r²SCAN+D3(BJ)-ATM predicts that YSc3O8 (Cm) (+1.6% biaxial strain in the (010) plane, other dimensions held) has a mean high-frequency relative permittivity of 4.326 and a n∞ (orientational average) of 2.080.